First-principles data

Q: What does r²SCAN+rVV10 give for Ti2V3P5 (space group R-3m)?
A: The E_form is -1.07 eV per atom.

Q: What does PET-MAD, harmonic, on a structure that the potential relaxed and DFT didn't give for Ti2CO2 (space group Pmn21)?
A: The lowest Γ-point optical phonon frequency from a machine-learned potential (negative if imaginary) is -125 1/cm, the ω_max(Γ) (MLIP, no LO-TO splitting) is 850 1/cm, the phonon ω_min over cell-doubling q (ML potential, < 0 if imaginary) is -125 1/cm, the frequency of the most unstable phonon mode with a machine-learned interatomic potential (negative, or 0 if all modes are stable) is -125 1/cm and the phonon ω_max (MLIP) is 850 1/cm.

Q: What does DFT (r2SCAN) give for K5BaNb6O18 (space group P-3m1)?
A: The E_form is -2.85 eV per atom.

Q: What does DFT (r2SCAN) give for CaIn2TiO6 (space group R3)?
A: The E_form is -2.58 eV per atom.

Task: estimate the DFT (r2SCAN) result for ScRh3O6 (space group Pc).
Answer: E_form -1.61 eV per atom

Q: What does DFT (r2SCAN) give for Ba2CuInS4 (space group P-4m2)?
A: The E_form is -1.45 eV per atom.

Q: What does a photovoltaic cell's simulation (drift-diffusion, with HSE06's gap and AMSET on r²SCAN's bands) give for Ca2MgZnAs2Cl2 (space group R3m)?
A: The laser power converter efficiency at a wavelength of 450 nm is 51.0 %, the FF under 450 nm laser irradiation is 87 %, the short-circuit current density Jsc normalized to laser irradiance at 450 nm is 358 mA/W and the Voc under 450 nm laser irradiation is 1.64 V.

Task: estimate the DFT (r2SCAN) result for PdSi3 (space group Cmce).
Answer: mass per unit volume 5.25 g/cm^3, energy relative to competing phases 315 meV atom⁻¹, cohesive energy (E_coh) 4.47 eV per atom and density of states at the Fermi level 0.28 per eV per atom

Q: What does DFT (r2SCAN) give for CuTi4N3 (space group P63/mmc)?
A: The total magnetic moment per atom is 0.00 Bohr magnetons per atom.

Task: estimate the DFT (r2SCAN) result for Hf2NbIn (space group P4/mmm).
Answer: E_form -0.19 eV per atom

Task: estimate the r²SCAN+rVV10 result for AgScTe3 (space group Cmcm) (no spin).
Answer: E_form -0.63 eV per atom

Task: estimate the an optimally tuned hybrid (PBE-based) result for TlPbI3 (space group Cmcm).
Answer: tuned SR EXX fraction 39.0 % and Wannier function spread (tuning orbital) 3.05 Å²